Formula, Symmetry, System, Theory, Result
K2SrZn2S4, "C2/m, No. 12", -, PBEsol, calculated Eg 2.10 eV
In2Ga3P4As(010) slab, "Cm, No. 8", thickness t = 6.0 Å, HISS+SOC, calculated Eg 1.34 eV
Zr6MnSnPb, "P-6, No. 174", -, PET-OMat-S (machine-learned potential), K0 98 GPa
K2MnI5, "I4mm, No. 107", -, r2SCAN+rVV10, largest atomic spin magnetic moment 4.104 μ_B
MgLa2SnO6, "R-3, No. 148", "barium substituting for lanthanum, 1 out of 6", DD-RSH-CAM, calculated largest energy gap near the Fermi level 5.118 eV; net μ_spin per cell 1 μ_B; largest atomic spin magnetic moment 0.330 μ_B
Ag4CuZn5(101) slab, "P4/mmm, No. 123", thickness t = 11.5 Å, HISS, DOS near EF (about ±0.2 eV) 0.218 states/eV per atom
RuOsTe2Se2, "C2, No. 5", -, PET-MAD-S 1.6 (machine-learned potential), formation energy per atom -0.27 eV/atom
Ra2LuSbO6, Fm-3m, "Ba substituting for Ra, 1 in 8", HSE06, calculated largest energy gap near the Fermi level 5.159 eV; calculated HOMO-LUMO gap 5.159 eV